According to ωB97M-V on a saddle from the learned potential OrbMol-v2, the gas-phase reaction Ru(C2H5)Cp(CO)2 + SiH3NHSiH3 → Ru(N(SiH3)2)Cp(CO)2 + C2H6 (second reactant: a molecular model of an imide bridge; surface modeled: silicon nitride) (remark: not checked against measurements; DFT didn't confirm this saddle) has a zero-point-exclusive TS energy relative to the reactants at infinite separation (S = 0 path, elementary step 2 of 2) of 188.5 kJ mol⁻¹. At the r2SCAN-D4 on a saddle from the learned potential OrbMol-v2 level, the vapor-phase conversion of IrH$_3$F$_3$ and SiH$_4$ into IrH$_4$F$_2$ and SiH$_3$F by exchange of ligands (remark: not checked against measurements; DFT didn't confirm this saddle; a species has a lower, rearranged form; strong spin-orbit coupling is left out; a species is a high-lying quartet, not what would really form) shows a transition-state electronic energy relative to the separated reactants (quartet path, step 2 of 2) of -10.1 kJ/mol.